DFT results

## alpha-GaN, Be substitutional on Ga complexed with a Si substitutional on Ga, charge state 0, Cs symmetry
RPBE at r2SCAN's lattice results
interatomic distance d_Si–N from the defect Si, averaged over 4 adjacent N atoms: 1.785 Å
interatomic distance d_Be–N from the defect Be, averaged over 3 adjacent N atoms: 1.782 Å